{"formula": "amorphous InGaZnO4 with 6.9 OH per nm²", "case": "etch step *Ga + *OH + HF(g) + NH3(g) → *Ga-F + H2O(g) + NH3(g) (HF turning OH into H2O, with NH3 as the proton's relay, with its F going to Ga), 1.16 nm² cell", "xc": "r2SCAN+rVV10", "remark": "one patch of a glass that a learned potential made; the saddle covers only a later part of the step; the surface is metastable, as it has a lower form", "transition-state Bader charge of the reacting O atom [e]": -1.29, "transition-state Bader charge of the reacting Ga atom [e]": 1.98, "transition-state Bader charge of the reacting F atom [e]": -0.80, "transition-state Bader charge of the reacting N atom [e]": -1.14}
{"formula": "amorphous SiO2 film surface with an areal OH density of 4.1/nm²", "case": "reaction O-H* + Ru(dmbd)(CO)3 → O-Ru(CO)3(dmbd·H)* (Ru(dmbd)(CO)3 = tricarbonyl(2,3-dimethylbutadiene)ruthenium) at a full inhibitor layer of (dimethylamino)trimethylsilane (bound by SiMe3(NMe2) + H* → SiC3H9* + C2H7N; 2.8 per nm²), 1.45 nm² cell", "xc": "r2SCAN+rVV10", "remark": "one patch of a glass that a learned potential made; the slab has a lower form", "transition-state Bader charge of the reacting O atom [e]": -1.44, "transition-state Bader charge of the reacting H atom [e]": 0.46, "transition-state Bader charge of the reacting Ru atom [e]": 1.08, "transition-state Bader charge of the reacting C atom [e]": -0.35}
{"formula": "amorphous Ta2O5 with 4.7 OH per nm²", "case": "reaction O-H* + HfCl4 → O-HfCl3* + HCl at a full inhibitor layer of aniline (bound by aniline + OH* → C6H6N* + H2O; 3.9 per nm²), less one molecule per cell,, 1.27 nm² cell", "xc": "r2SCAN+rVV10", "remark": "one patch of a glass that a learned potential made; the slab has a lower form", "transition-state Bader charge of the reacting O atom [e]": -1.25, "transition-state Bader charge of the reacting H atom [e]": 0.47, "transition-state Bader charge of the reacting Hf atom [e]": 2.47, "transition-state Bader charge of the reacting Cl atom [e]": -0.54}
{"formula": "amorphous Al2O3 with 7.2 OH per nm²", "case": "reaction O-H* + MoCl5 → O-MoCl4* + HCl at a full inhibitor layer of butylsilane (bound by SiH3(nBu) + H* → SiC4H11* + H2; 2.7 per nm²), less one molecule per cell,, 1.11 nm² cell", "xc": "r2SCAN+rVV10", "remark": "one patch of a glass that a learned potential made; the slab has a lower form", "transition-state Bader charge of the reacting O atom [e]": -1.26, "transition-state Bader charge of the reacting H atom [e]": 0.51, "transition-state Bader charge of the reacting Mo atom [e]": 2.21, "transition-state Bader charge of the reacting Cl atom [e]": -0.50}
{"formula": "GaAs(110), with one OH on each top Ga and one H on each top As", "case": "reaction O-H* + Hf(NMe2)4 → O-Hf(NMe2)3* + HNMe2 (first ligand exchange), 1.35 nm² cell", "xc": "r2SCAN+rVV10", "transition-state Bader charge of the reacting O atom [e]": -1.32, "transition-state Bader charge of the reacting H atom [e]": 0.59, "transition-state Bader charge of the reacting Hf atom [e]": 2.45, "transition-state Bader charge of the reacting N atom [e]": -1.24}
{"formula": "clean (110) facet of Mo", "case": "reaction [O]* + Ru(tmm)(CO)3 → [O]Ru(tmm)(CO)2* + CO (Ru(tmm)(CO)3 = tricarbonyl(trimethylenemethane)ruthenium) at a full inhibitor layer of acetic acid (bound by AcOH → C2H3O* + O* + ½ H2; 3.9 per nm²), 1.54 nm² cell", "xc": "r2SCAN+rVV10", "transition-state Bader charge of the reacting O atom [e]": -1.10, "transition-state Bader charge of the reacting Ru atom [e]": 0.90, "transition-state Bader charge of the reacting C atom [e]": 0.23}
{"formula": "amorphous HfO2 with 6.7 OH per nm²", "case": "reaction O-H* + MoO2Cl2 → O-MoO2Cl* + HCl at a full inhibitor layer of (dimethylamino)trimethylsilane (bound by SiMe3(NMe2) + H* → SiC3H9* + C2H7N; 2.5 per nm²), 1.19 nm² cell", "xc": "r2SCAN+rVV10", "remark": "an unconfirmed saddle; one patch of a glass that a learned potential made", "transition-state Bader charge of the reacting O atom [e]": -1.18, "transition-state Bader charge of the reacting H atom [e]": 0.35, "transition-state Bader charge of the reacting Mo atom [e]": 2.63, "transition-state Bader charge of the reacting Cl atom [e]": -0.36}
{"formula": "native copper oxide modeled as Cu2O(100) with 5.6 bridging OH nm⁻²", "case": "reaction O-H* + SiMe2(NMe2)2 → O-SiMe2(NMe2)* + HNMe2 (SiMe2(NMe2)2 = bis(dimethylamino)dimethylsilane), 1.43 nm² cell", "xc": "r2SCAN+rVV10", "transition-state Bader charge of the reacting O atom [e]": -1.19, "transition-state Bader charge of the reacting H atom [e]": 0.46, "transition-state Bader charge of the reacting Si atom [e]": 3.04, "transition-state Bader charge of the reacting N atom [e]": -1.34}
{"formula": "amorphous TiO2 film surface with an areal OH density of 4.1/nm²", "case": "reaction O-[C4H12NSi]* + MoCl5 → O-MoCl4* + [C4H12NSi]Cl* at a full inhibitor layer of bis(dimethylamino)dimethylsilane (bound by SiMe2(NMe2)2 + H* → SiC4H12N* + C2H7N; 2.0 per nm²), 1.46 nm² cell", "xc": "r2SCAN+rVV10", "remark": "one patch of a glass that a learned potential made", "transition-state Bader charge of the reacting O atom [e]": -1.26, "transition-state Bader charge of the reacting Si atom [e]": 2.99, "transition-state Bader charge of the reacting Mo atom [e]": 2.18, "transition-state Bader charge of the reacting Cl atom [e]": -0.65}
{"formula": "hydroxylated bixbyite In2O3(111) with 3.4 bridging OH/nm²", "case": "reaction O-H* + Sn(NMe2)4 → O-Sn(NMe2)3* + HNMe2 (first ligand exchange), 1.78 nm² cell", "xc": "r2SCAN+rVV10", "transition-state Bader charge of the reacting O atom [e]": -1.26, "transition-state Bader charge of the reacting H atom [e]": 0.55, "transition-state Bader charge of the reacting Sn atom [e]": 2.21, "transition-state Bader charge of the reacting N atom [e]": -1.20}
{"formula": "disordered RuO2 layer on Ru(0001), with 3.8 OH per nm² (a model of ruthenium's native oxide)", "case": "reaction O-H* + Ru(tmm)(CO)3 → O-Ru(CO)3(tmm·H)* (Ru(tmm)(CO)3 = tricarbonyl(trimethylenemethane)ruthenium) at a full inhibitor layer of butanethiol (bound by BuSH + OH* → C4H9S* + H2O; 3.8 per nm²), less one molecule per cell,, 1.57 nm² cell", "xc": "r2SCAN+rVV10", "remark": "an unconfirmed saddle; one patch of a glass that a learned potential made; the reference layer relaxed to a lower form", "transition-state Bader charge of the reacting O atom [e]": -1.11, "transition-state Bader charge of the reacting H atom [e]": 0.56, "transition-state Bader charge of the reacting Ru atom [e]": 0.95, "transition-state Bader charge of the reacting C atom [e]": -0.22}
{"formula": "hydroxylated m-ZrO2(-111) with 4.5 bridging OH/nm²", "case": "reaction O-H* + MoO2Cl2 → O-MoO2Cl* + HCl at a full inhibitor layer of ethanol (bound by EtOH + OH* → C2H5O* + H2O; 4.5 per nm²), less one molecule per cell,, 1.33 nm² cell", "xc": "r2SCAN+rVV10", "remark": "an unconfirmed saddle", "transition-state Bader charge of the reacting O atom [e]": -1.25, "transition-state Bader charge of the reacting H atom [e]": 0.60, "transition-state Bader charge of the reacting Mo atom [e]": 2.67, "transition-state Bader charge of the reacting Cl atom [e]": -0.75}
{"formula": "fluorinated β-Ga2O3(010), with 2.9 terminal F and 8.7 bridging F per nm²", "case": "etch step HF(g) → F (on 1 Ga) + H (on 1 O) (HF splitting its H-F bond, starting over Ga and O), 1.37 nm² cell", "xc": "r2SCAN+rVV10", "remark": "the surface is metastable, as it has a lower form; charges from the smooth valence density", "transition-state Bader charge q of the reacting oxygen atom [e]": -1.29, "transition-state Bader charge q of the reacting gallium atom [e]": 2.08, "transition-state Bader charge q of the reacting fluorine atom [e]": -0.73, "transition-state Bader charge q of the reacting hydrogen atom [e]": 0.68}
{"formula": "amorphous Si3N4 with 4.3 NH2 and 4.3 NH per nm²", "case": "reaction [C5H7O2]* + RuCpEt(CO)2 → [C5H7O2]Ru(C5H5)Et(CO)* + CO (RuCpEt(CO)2 = dicarbonyl(cyclopentadienyl)(ethyl)ruthenium) at a full inhibitor layer of acetylacetone (enol) (bound by Hacac + NH2* → C5H7O2* + NH3; 3.4 per nm²), less one molecule per cell,, 1.16 nm² cell", "xc": "r2SCAN+rVV10", "remark": "an unconfirmed saddle; one patch of a glass that a learned potential made; the slab has a lower form", "transition-state Bader charge of the reacting O atom [e]": -1.18, "transition-state Bader charge of the reacting Ru atom [e]": 0.83, "transition-state Bader charge of the reacting C atom [e]": 1.11}
{"formula": "W(110) with 8.0 O per nm² on its terrace", "case": "etch step *WO2 + *O → WO3(g) (the W is an adatom, and takes O from the terrace), 1.13 nm² cell", "xc": "r2SCAN+rVV10", "transition-state Bader charge of the reacting O atom [e]": -1.13}
{"formula": "Ir(111) at a terrace loading of 1.0 O/nm²", "case": "etch step *IrO2 + *O → IrO3(g) (the Ir is an adatom, and takes O from the terrace), 1.02 nm² cell", "xc": "r2SCAN+rVV10", "transition-state Bader charge of the reacting O atom [e]": -0.83}
{"formula": "amorphous MoO3 with 4.1 OH per nm² (a model of molybdenum's native oxide)", "case": "reaction O-H* + Ru(tmm)(CO)3 → O-Ru(CO)3(tmm·H)* (Ru(tmm)(CO)3 = tricarbonyl(trimethylenemethane)ruthenium), 1.46 nm² cell", "xc": "r2SCAN+rVV10", "remark": "one patch of a glass that a learned potential made", "transition-state Bader charge of the reacting O atom [e]": -0.93, "transition-state Bader charge of the reacting H atom [e]": 0.36, "transition-state Bader charge of the reacting Ru atom [e]": 0.94, "transition-state Bader charge of the reacting C atom [e]": -0.25}